Calculated properties

Crystal & Space group & System & Theory & Remark & Result & expt. \\
\hline
trigonal GaCCl & P-3m1 & - & rev-vdW-DF2 & - & formation energy -0.19 eV per atom & - \\
ferroelectric LiNbO3 & - & R3c symmetry prior to optimization & SevenNet-0 (machine-learned potential) & - & energy relative to the C2/m structure -57.11 meV/atom & - \\
tetragonal W2B & I4/mcm & -3% biaxial strain parallel to (001), zero out-of-plane strain & SCAN & - & density of states within about 0.2 eV of the Fermi level 0.473 states/eV per atom & - \\
orthorhombic SrBaZr2O6 & Amm2 & - & rigid-ion Morse (force field) & doubtful & volume 14.6 Å³ per atom & - \\
rhombohedral CdCuO2 & R3m & +1% [0001] uniaxial strain & PBE & - & computed band gap 0.00 eV & - \\
cubic ReNiBi & F-43m & - & MACE-MPA-0 (machine-learned potential) & - & longitudinal speed of sound in a polycrystal 3.223 km/s; transverse speed of sound in a polycrystal 1.010 km/s; elastic Debye temperature 129.9 K & - \\
cubic CaZrO3 & Pm-3m & - & GLLB-SC & - & computed smallest direct gap 6.708 eV & - \\
Li5Bi & R32 & - & revPBE & - & density of states within about 0.2 eV of the Fermi level 0.391 states/eV per atom & - \\
orthorhombic Ni2AuAg & Pmm2 & -2% [100] uniaxial strain & PBEsol & - & longest distance from Ag to its first shell of neighbours 2.727 Å; mean transverse strain 0.688 % & - \\
orthorhombic InAlPBi & Pmm2 & - & PBE & - & density 5.423 g/cm³; mean distance to the nearest neighbour 2.578 Å; lattice constant a 4.287 Å; lattice constant b 4.388 Å; lattice constant c 6.214 Å; mean distance from the Bi site to its 4 nearest neighbours 2.797 Å & - \\
trigonal Al3As2Bi & P3m1 & lattice parameters set to Al3As2Sb values & PBE & without LO-TO splitting & highest zone-center phonon 359 cm⁻¹ & - \\
orthorhombic ZnSiO3 & Ibam & -1.5% biaxial strain parallel to (001) & PBEsol & - & energy relative to the unstrained cell -0.271 meV/atom; mean in-plane stress, positive in tension 0.004 GPa & - \\
tetragonal ordered CdS0.25Se0.75 & P4/mmm & - & PBEsol & - & formation energy -0.48 eV per atom & - \\
cubic Si5C3 & P-43m & -1.5% biaxial strain parallel to (001) & Tersoff (force field) & - & lowest optical phonon at the zone centre (negative if imaginary) 406.6 cm⁻¹ & - \\
KLuHf2Se6 & Amm2 & - & PBE & - & computed band gap 0.22 eV & - \\
monoclinic TiSn2PtSe8 & C2/m & - & rSCAN & doubtful: the gap is so narrow that the bands may be inverted & hole mass (harmonic mean over directions) 0.526 m_e & - \\
hexagonal Ti4AlC2Sn & P-6m2 & shear strain of +6.75% between the [11-20] and [0001] directions & PBEsol & - & density of states within about 0.2 eV of the Fermi level 0.360 states/eV per atom; energy relative to the unstrained cell 21.85 meV/atom; shear stress 7.160 GPa & - \\
cubic LuAuSn & F-43m & - & MACE-MPA-0 (machine-learned potential) & - & formation energy -0.82 eV per atom & - \\
hexagonal InGaAl2N4 & P-6m2 & 4 GPa & r²SCAN & - & volume 11.3 Å³ per atom & - \\
zinc blende AlN & - & - & PBE+D3(BJ) & - & mean electronic relative permittivity 4.593; long-wavelength refractive index (mean over directions) 2.143; birefringence (extraordinary less ordinary index) 0.000 & electronic permittivity = 4.2 (zinc blende); AlN (phase not stated): refractive index = 2.2 (single crystal, approximate, nearly constant over 400-600 nm) \\
monoclinic GeSi2O6 & C2 & -2.4% [001] uniaxial strain & PBE & - & lattice constant a 8.876 Å; lattice constant b 5.023 Å; lattice constant c 5.442 Å; density 3.078 g/cm³; mean distance to the nearest neighbour 1.644 Å; mean transverse strain 0.565 % & - \\
hexagonal HfGa & P-6m2 & - & PBE & - & lowest optical phonon at the zone centre (negative if imaginary) 88.31 cm⁻¹ & - \\
monoclinic KBaFe4As4 & C2/m & - & RPBE & - & density of states within about 0.2 eV of the Fermi level 0.724 states/eV per atom; spin polarisation near the Fermi level -20.19 %; largest spin moment on one atom 1.402 μB & - \\
orthorhombic Li2Sn2O5 & Ccc2 & +0.5% [010] uniaxial strain & PBE+D3(BJ) & - & electron effective mass 0.43 electron masses & - \\